DFT results

r²SCAN+rVV10 run on La6SiP4 in Cmcm, (010) surface, ending in 2 La over La finished: E_surf = 1.45 J/m^2
r²SCAN+rVV10 run on barium orthothiophosphate in P3̄m1, #164, (101̄0) surface, half a layer of Ba termination above 2 S finished: E_surf = 0.43 J/m^2
r²SCAN+rVV10 run on TaCuAg₂Te₄ in P4̄2m, #111, (100) surface, half a layer of Ag termination above 2 Te finished: surface relaxation Δz of the outer Ag atoms (relative to the slab center, outward positive) = -0.28 Å
DFT-HSE06 run on half-Heusler IrTiSb, (110) surface, IrTiSb termination above IrTiSb, from the bulk band edges finished: CBM depth below vacuum = 3.04 eV
r²SCAN+rVV10 run on germanium tetrafluoride in I4/mmm, #139 finished: ΔE_f = -2.56 eV per atom
r²SCAN+rVV10 run on La₆P₃SeS₂ in C2/m, #12, (001) surface, half a layer of P termination above La and S finished: surface relaxation Δz of the outer P atoms (relative to the slab center, outward positive) = -0.10 Å
r²SCAN+rVV10 run on AuBa₂Si in R3m, #160 finished: V/N = 38.6 Å³ per atom
DFT-r2SCAN run on Ga₅Rh₃ in P1̄, #2, (001) surface, Ga termination above Rh finished: average surface stress (f_xx + f_yy)/2 (positive in tension) = 2.5 N/m
DFT-r2SCAN run on Sc₄Ba₃O₉ in R3̄m, #166, (022̄7) surface, Sc4Ba3O9 termination above Sc4Ba3O9 finished: occupied surface-state energy relative to the VBM = 0.57 eV, surface LUMO depth below the bulk conduction band minimum = 0.62 eV, average surface stress (f_xx + f_yy)/2 (positive in tension) = 1.2 N/m
r²SCAN with HSE06 band edges run on alpha-silver antimony sulfide in C2/c, #15, sulfur vacancy (V(S)), 8f position, fractional coordinates 0.14, 0.15, 0.7, synthesis conditions most favouring the defect (remark: further charges may be stable) finished: defect formation energy at mid-gap = 0.91 eV
DFT-r2SCAN run on InPtSr in Pnma, #62, (100) surface, Sr termination above In finished: E_surf = 0.88 J/m^2
DFT-r2SCAN run on Zn₃Ni₂La₄ in P2/m, #10, (100) surface, half a layer of Zn termination above La finished: surface relaxation Δz of the outer Zn atoms (relative to the slab center, outward positive) = -0.43 Å
r²SCAN with HSE06 band edges run on AgCuHgSiS4 in I-4, N on S's site (remark: further charges may be stable) finished: number of unpaired electrons in the 0 charge state = 1, number of unpaired electrons in the -1 charge state = 0.00
DFT-HSE06 run on C2H8Br3CuNO in P-1, (001) surface, ending in Br over H and Cu, from the bulk band edges finished: ionization energy = 7.30 eV
DFT-HSE06 run on 2H-molybdenum disulfide, selenium–phosphorus complex (Se(S)–P(S)) (remark: P_S–Se_S(-1) has its parts in two layers) finished: E_bind (positive = bound) for p-type limit, E_F = E_v = 0.03 eV, E_bind (positive = bound) for E_F = E_v + E_g/2 = 0.03 eV, E_bind (positive = bound) for n-type limit, E_F = E_c = 0.03 eV, E_bind (positive = bound) for neutral pair from neutral constituents = 0.03 eV
r²SCAN with HSE06 band edges run on Ca3In2Si3O12 in Ia-3d, Sn on In's site, in the growth that favours it most finished: defect formation energy at mid-gap = -0.57 eV
r²SCAN+rVV10 run on LaSe2 in P21/c, (10-1) surface, ending in La over Se finished: E_surf = 0.92 J/m^2
r²SCAN+U run on BaMnPO₄F₂ in P2₁/c, #14, (001) surface, O termination above O (out of BaPO), F, BaP (out of BaPO) and O finished: surface relaxation Δz of the outer O atoms (relative to the slab center, outward positive) = -0.18 Å
DFT-HSE06 run on defect chalcopyrite ZnGa2S4 in I-4, (100) surface, ending in half a plane of S over ZnGa2, from the bulk band edges finished: CBM depth below vacuum = 4.27 eV
DFT-r2SCAN run on Sr₂CuB₂O₆ in P2₁/c, #14 finished: minimum boron–oxygen bond distance d_min = 1.36 Å, minimum copper–oxygen bond distance d_min = 1.93 Å, minimum strontium–oxygen bond distance d_min = 2.51 Å
r²SCAN with HSE06 band edges run on 1:2 ordered perovskite barium magnesium niobate, titanium on the niobium site (Ti(Nb)) finished: photoluminescence linewidth at 300 K for recombination of a conduction-band electron with the defect in charge state 0 = 0.69 eV
DFT-r2SCAN run on Sr₂CuP₂O₈ in C2/m, #12, (201̄) surface, Sr termination above O finished: average surface stress (f_xx + f_yy)/2 (positive in tension) = -0.7 N/m
DFT-r2SCAN run on V₁₅TiO₂₄ in P1, #1, (11̄1) surface, 8 O termination above TiV₇ and, on the other side, 8 O termination above 8 V finished: average surface energy of the two slab faces = 1.39 J/m^2, average isotropic surface stress (positive = tensile) = 0.5 N/m
r²SCAN with HSE06 band edges run on orthorhombic perovskite praseodymium indate, indium vacancy (V(In)) (remark: further charges may be stable) finished: number of unpaired electrons in the +1 charge state = 0.00, number of unpaired electrons in the -2 charge state = 1, number of unpaired electrons in the -3 charge state = 0.00
r²SCAN with HSE06 band edges run on PtCdGeO₅ in C2/c, #15, germanium vacancy (V(Ge)), atomic chemical potentials pinned by the products of host decomposition finished: energy of formation for net charge -4 with the electron chemical potential at the VBM = 7.70 eV
DFT-r2SCAN run on NbPSe in Immm, #71, (001) surface, Se termination above Nb finished: average surface stress (f_xx + f_yy)/2 (positive in tension) = 3.0 N/m
DFT-r2SCAN run on Cr3Si in Pm-3n, Cr and Si on each other's sites, charge: 0 finished: antisite pair formation energy (nearby sites) = 2.66 eV
r²SCAN with HSE06 band edges run on ScAl7N8 in Cm, N vacancy, site 2a at 0.76 0 0.65, in the growth that favours it most (remark: further charges may be stable) finished: energy of formation for net charge +3 with the electron chemical potential at the VBM = -3.81 eV, energy of formation for net charge +2 with the electron chemical potential at the VBM = -2.97 eV, energy of formation for net charge +1 with the electron chemical potential at the VBM = -1.48 eV, energy of formation for net charge 0 with the electron chemical potential at the VBM = 2.16 eV, energy of formation for net charge -1 with the electron chemical potential at the VBM = 6.47 eV, energy of formation for net charge -2 with the electron chemical potential at the VBM = 11.66 eV
r²SCAN+U run on 2H-barium manganite in P6₃/mmc, #194, (112̄0) surface, O termination above BaMnO, from the bulk band edges finished: CBM depth below vacuum = 3.50 eV
DD-RSH-CAM run on ZrZnBi₂O₆ in R3, #146, tin on the bismuth site (Sn(Bi)), site at 0 0 0.5, multiplicity 3, Wyckoff letter a finished: (+/-) level relative to the valence band maximum = 2.95 eV, (+/-) level's depth below the conduction band minimum = 1.89 eV
r²SCAN+rVV10 with HSE06 band edges run on BeHg₄Se₅ in I4̄, #82, fluorine on the selenium site (F(Se)), 8g site at (0.08, 0.82, 0.79) finished: (+/0) level relative to the valence band maximum = 0.62 eV, (+/0) level's depth below the conduction band minimum = 0.00 eV
DFT-HSE06 run on Dy₂OS₂ in P2₁/c, #14, vanadium on the dysprosium site, Wyckoff 4e, x = 0.08, y = 0.14, z = 0.32 (remark: 4f levels left out) finished: (+/0) level relative to the valence band maximum = 0.60 eV, (+/0) level's depth below the conduction band minimum = 2.94 eV, (0/-) level relative to the valence band maximum = 1.96 eV, (0/-) level's depth below the conduction band minimum = 1.59 eV